Computed values

## MgSn(PO4)2 [C2/m]
r2SCAN results
net magnetic moment μ: 0.0 μB per atom